Simulation summary

We ran r²SCAN shifted to the HSE06 gap on GaTaO4 [No. 12] and found that its long-wavelength index of refraction is 1.94, its optical permittivity ε_opt is 3.76, its n at 589 nm is 1.97, its zero-frequency electronic birefringence Δn(0) is 0.059, its birefringence at a wavelength of 589 nm is 0.063 and its Abbe's number is 41.